At the r2SCAN with semicore states level, an O atom (bonded to 2 In and 1 Ga at 1.76 to 2.16 Å) in amorphous In-Ga-O with In:Ga = 2:1 (defect-free, melt-quenched sample 7) (remark: such values missed their lab check; a learned potential made the glass; the sign means little, as η is near 1) shows an oxygen-17 quadrupolar coupling C_Q of 5.62 MHz.

According to LAK on r2SCAN geometries, an O atom (neighbours In at 2.06 Å (which has 5 O), In at 2.07 Å (5 O), In at 2.07 Å (6 O); 2.51 Å from the defect) at an O vacancy (charge 0; the missing O was bonded to 4 In; nearest metals In at 1.9 Å, In at 2.0 Å, In at 2.4 Å, In at 2.5 Å and In at 3.6 Å) in In2O3 (amorphous) (remark: such values missed their lab check; a learned potential made the glass; it may ionize in a larger cell) has an oxygen-17 quadrupolar coupling C_Q of 5.17 MHz and an electric-field-gradient (EFG) asymmetry η of 0.43.

According to LAK on r2SCAN geometries, an O atom (bonded to 1 Ga and 3 Zn at 1.85 to 2.05 Å) in amorphous indium gallium zinc oxide with an atomic ratio of In:Ga:Zn = 1:4:1 (defect-free, melt-quenched sample 4) (remark: such values missed their lab check; a learned potential made the glass; the sign means little, as η is near 1) has an oxygen-17 quadrupolar coupling C_Q of -2.62 MHz.

According to r2SCAN, an O atom (bonded to 3 In and 1 Ga; 3.41 Å from the defect) at interstitial H (charge +1; as a hydroxyl; nearest metals Ga at 2.5 Å, In at 2.5 Å, In at 2.6 Å, In at 2.6 Å and In at 3.1 Å) in amorphous In-Ga oxide (In:Ga = 3:1) (remark: such values missed their lab check; a learned potential made the glass) has an oxygen-17 quadrupolar coupling C_Q of -3.01 MHz and an electric-field-gradient (EFG) asymmetry η of 0.80.

At the r2SCAN with semicore states level, an O atom (bonded to 2 Ga and 2 Zn at 1.88 to 2.09 Å) in a-InGaZnO4 obtained at a quenching rate of 3 K ps⁻¹ (defect-free, melt-quenched sample 6) (remark: such values missed their lab check; a learned potential made the glass) shows an oxygen-17 quadrupolar coupling C_Q of 1.78 MHz.

At the HSE06 on r2SCAN geometries level, an O atom (bonded to 3 Ga; 2.29 Å from the defect) at an O vacancy (charge +2; the missing O was bonded to 3 Ga; nearest metals Ga at 2.4 Å, Ga at 2.5 Å, Ga at 2.7 Å, Ga at 3.1 Å and Ga at 3.7 Å) in Ga2O3 (amorphous) (remark: such values missed their lab check; a learned potential made the glass; includes a lasting rearrangement of the glass) shows an oxygen-17 quadrupolar coupling C_Q of 5.67 MHz.

According to r2SCAN, an O atom (bonded to 3 In and 1 Zn; 2.94 Å from the defect) at an O vacancy (charge 0; the missing O was bonded to 5 Zn; nearest metals Zn at 1.7 Å, Zn at 1.8 Å, Zn at 2.0 Å, Zn at 2.1 Å and Zn at 2.5 Å) in amorphous In-Zn-O with In:Zn = 1:2 (remark: such values missed their lab check; a learned potential made the glass; it may ionize in a larger cell) has an oxygen-17 quadrupolar coupling C_Q of 2.53 MHz and an electric-field-gradient (EFG) asymmetry η of 0.29.

According to r2SCAN, an O atom (bonded to 2 In and 2 Ga; 2.69 Å from the defect) at an O vacancy holding two H (charge +2; as one H on metal and a hydroxyl; the missing O was bonded to 3 Ga; nearest metals Ga at 1.9 Å, Ga at 2.2 Å, Ga at 2.3 Å, In at 3.5 Å and Ga at 3.7 Å) in amorphous In-Ga-O with In:Ga = 1:5 (remark: such values missed their lab check; a learned potential made the glass) has an oxygen-17 quadrupolar coupling C_Q of -1.95 MHz and an electric-field-gradient (EFG) asymmetry η of 0.78.

According to HSE06 on r2SCAN geometries, an O atom (bonded to 2 Ga and 1 Zn; 2.66 Å from the defect) at an O vacancy holding two H (charge +2; as one H on metal and a hydroxyl; the missing O was bonded to 4 Zn; nearest metals Zn at 1.8 Å, Zn at 2.1 Å, Zn at 2.7 Å, Zn at 2.9 Å and Ga at 3.5 Å) in amorphous In-Ga-Zn oxide (In:Ga:Zn = 1:3:6) (remark: such values missed their lab check; a learned potential made the glass) has an oxygen-17 quadrupolar coupling C_Q of 5.92 MHz.

According to LAK on r2SCAN geometries, an O atom (bonded to 2 Ga and 1 Zn; 3.19 Å from the defect) at an O vacancy (charge +2; the missing O was bonded to 3 Ga; nearest metals Ga at 1.9 Å, Ga at 1.9 Å, Ga at 2.1 Å, Ga at 3.2 Å and Zn at 3.5 Å) in amorphous Ga-Zn-O with Ga:Zn = 2:1 (remark: such values missed their lab check; a learned potential made the glass; includes a lasting rearrangement of the glass) has an oxygen-17 quadrupolar coupling C_Q of 4.09 MHz.

According to HSE06 on r2SCAN geometries, an O atom (bonded to 2 Ga and 1 Zn; 2.98 Å from the defect) at an O vacancy (charge 0; the missing O was bonded to 2 In and 1 Ga; nearest metals Zn at 1.5 Å, Ga at 1.8 Å, In at 2.2 Å, In at 2.4 Å and In at 3.7 Å) in amorphous indium gallium zinc oxide with an atomic ratio of In:Ga:Zn = 1:2:1 (remark: such values missed their lab check; a learned potential made the glass) has an oxygen-17 quadrupolar coupling C_Q of -5.38 MHz.

According to r2SCAN, an O atom (bonded to 2 In and 2 Zn; 3.87 Å from the defect) at interstitial H (charge -1; as H on metal; nearest metals Ga at 1.7 Å, In at 1.9 Å, Ga at 2.8 Å, Ga at 3.0 Å and Ga at 3.0 Å) in amorphous indium gallium zinc oxide with an atomic ratio of In:Ga:Zn = 2:3:1 (remark: such values missed their lab check; a learned potential made the glass; usually not the lowest form at this charge) has an oxygen-17 quadrupolar coupling C_Q of -2.87 MHz and an electric-field-gradient (EFG) asymmetry η of 0.21.

At the HSE06 on r2SCAN geometries level, an O atom (bonded to 1 In and 2 Ga; 2.65 Å from the defect) at an O vacancy holding one H (charge -1; as H on metal; the missing O was bonded to 2 In and 2 Ga; nearest metals Ga at 1.7 Å, Ga at 1.9 Å, In at 2.9 Å, In at 3.4 Å and In at 3.4 Å) in amorphous indium gallium zinc oxide with an atomic ratio of In:Ga:Zn = 3:2:1 (remark: such values missed their lab check; a learned potential made the glass; it may ionize in a larger cell; metals trap two of the electrons, and in HSE06 such forms are almost never as stable as charge +1; includes a lasting rearrangement of the glass) shows an oxygen-17 quadrupolar coupling C_Q of 4.93 MHz.

According to HSE06 on r2SCAN geometries, an O atom (bonded to 2 In and 1 Ga; to 3 In and 1 Ga without the defect; 3.33 Å from the defect) at interstitial H (charge -1; as a hydroxyl; nearest metals In at 2.4 Å, Ga at 2.6 Å, In at 2.8 Å, Ga at 3.1 Å and Ga at 3.3 Å) in amorphous In-Ga-O with In:Ga = 1:1 (remark: such values missed their lab check; a learned potential made the glass; metals trap two of the electrons, and in HSE06 such forms are almost never as stable as charge +1) has an oxygen-17 quadrupolar coupling C_Q of 5.76 MHz.

According to LAK on r2SCAN geometries, an O atom (bonded to 2 Ga and 2 Zn; 2.99 Å from the defect) at an O vacancy with one H 2.1 Å away (charge -1; as H on metal; the missing O was bonded to 1 In, 1 Ga and 1 Zn; the metals nearest to the vacant site are Zn at 1.5 Å, Ga at 1.6 Å, In at 2.4 Å, Ga at 3.1 Å and Zn at 3.3 Å) in amorphous In-Ga-Zn oxide (In:Ga:Zn = 1:3:2) (remark: such values missed their lab check; a learned potential made the glass; the structure isn't a minimum in HSE06; metals trap two of the electrons, and in HSE06 such forms are almost never as stable as charge +1) has an oxygen-17 quadrupolar coupling C_Q of -1.73 MHz.

According to HSE06 on r2SCAN geometries, an O atom (bonded to 2 In and 1 Zn; 3.64 Å from the defect) at interstitial H (charge +1; as a hydroxyl; nearest metals Zn at 2.3 Å, Zn at 2.4 Å, Zn at 2.8 Å, Zn at 2.8 Å and Zn at 2.8 Å) in amorphous In-Zn oxide (In:Zn = 1:5) (remark: such values missed their lab check; a learned potential made the glass) has an oxygen-17 quadrupolar coupling C_Q of 5.89 MHz.

According to HSE06 on r2SCAN geometries, an O atom (bonded to 2 In and 2 Zn; 2.60 Å from the defect) at interstitial H (charge -1; as a hydroxyl; nearest metals Zn at 2.5 Å, Zn at 2.7 Å, In at 2.7 Å, In at 3.0 Å and In at 3.0 Å) in amorphous In-Zn-O with In:Zn = 2:1 (remark: such values missed their lab check; a learned potential made the glass; the structure isn't a minimum in HSE06; it may ionize in a larger cell; metals trap two of the electrons, and in HSE06 such forms are almost never as stable as charge +1; includes a lasting rearrangement of the glass) has an oxygen-17 quadrupolar coupling C_Q of -1.90 MHz.

According to LAK on r2SCAN geometries, an O atom (bonded to 3 In and 1 Ga at 2.05 to 2.23 Å) in amorphous In-Ga-Zn oxide (In:Ga:Zn = 2:1:1) (defect-free, quenched sample 8) (remark: such values missed their lab check; a learned potential made the glass) has an oxygen-17 quadrupolar coupling C_Q of 2.88 MHz.

According to LAK on r2SCAN geometries, an O atom (bonded to 1 In and 3 Zn; 2.65 Å from the defect) at interstitial H (charge -1; as a hydroxyl; nearest metals Zn at 2.3 Å, Zn at 2.4 Å, Zn at 2.5 Å, In at 2.9 Å and Zn at 2.9 Å) in amorphous indium gallium zinc oxide with an atomic ratio of In:Ga:Zn = 5:1:6 (remark: such values missed their lab check; a learned potential made the glass; it may ionize in a larger cell; metals trap two of the electrons, and in HSE06 such forms are almost never as stable as charge +1; includes a lasting rearrangement of the glass) has an oxygen-17 quadrupolar coupling C_Q of -1.50 MHz.

According to r2SCAN, an O atom (bonded to 1 Ga and 2 Zn; 3.43 Å from the defect) at interstitial H (charge +1; as a hydroxyl; nearest metals Zn at 2.3 Å, Ga at 2.6 Å, Ga at 2.6 Å, Zn at 2.6 Å and Zn at 2.7 Å) in amorphous Ga-Zn-O with Ga:Zn = 1:1 (remark: such values missed their lab check; a learned potential made the glass) has an oxygen-17 quadrupolar coupling C_Q of 5.83 MHz and an electric-field-gradient (EFG) asymmetry η of 0.48.

At the r2SCAN level, an O atom (bonded to 1 In, 2 Ga and 1 Zn; 2.76 Å from the defect) at interstitial H (charge -1; as a hydroxyl; nearest metals Zn at 2.4 Å, Ga at 2.5 Å, Ga at 2.5 Å, Ga at 2.6 Å and Zn at 3.3 Å) in amorphous indium gallium zinc oxide with an atomic ratio of In:Ga:Zn = 2:1:3 (remark: such values missed their lab check; a learned potential made the glass; metals trap two of the electrons, and in HSE06 such forms are almost never as stable as charge +1; includes a lasting rearrangement of the glass) shows an oxygen-17 quadrupolar coupling C_Q of -4.13 MHz and an electric-field-gradient (EFG) asymmetry η of 0.66.

At the HSE06 on r2SCAN geometries level, an O atom (bonded to 2 In and 1 Zn; to 2 In and 2 Zn without the defect; 2.29 Å from the defect) at interstitial H (charge +1; as a hydroxyl; nearest metals Zn at 2.3 Å, Zn at 2.5 Å, In at 2.6 Å, In at 2.8 Å and In at 2.8 Å) in amorphous indium gallium zinc oxide with an atomic ratio of In:Ga:Zn = 3:1:1 (remark: such values missed their lab check; a learned potential made the glass; includes a lasting rearrangement of the glass) shows an oxygen-17 quadrupolar coupling C_Q of -5.16 MHz.

At the r2SCAN level, an O atom (bonded to 3 Ga; 2.72 Å from the defect) at an O vacancy holding one H (charge +1; as H on metal; the missing O was bonded to 3 Ga; nearest metals Ga at 1.6 Å, Ga at 1.9 Å, Ga at 3.0 Å, Ga at 3.2 Å and Ga at 3.6 Å) in amorphous Ga-Zn-O with Ga:Zn = 5:1 (remark: such values missed their lab check; a learned potential made the glass; includes a lasting rearrangement of the glass) shows an oxygen-17 quadrupolar coupling C_Q of 6.76 MHz and an electric-field-gradient (EFG) asymmetry η of 0.36.

According to HSE06 on r2SCAN geometries, an O atom (bonded to 4 Zn; to 3 Zn without the defect; 2.62 Å from the defect) at an O vacancy with one H 2.2 Å away (charge -1; as H on metal; the missing O was bonded to 2 In and 1 Zn; the metals nearest to the vacant site are Zn at 1.7 Å, In at 1.7 Å, In at 1.9 Å, Zn at 3.1 Å and Zn at 3.5 Å) in amorphous In-Zn-O with In:Zn = 1:1 (remark: such values missed their lab check; a learned potential made the glass; it may ionize in a larger cell; metals trap two of the electrons, and in HSE06 such forms are almost never as stable as charge +1) has an oxygen-17 quadrupolar coupling C_Q of 3.55 MHz.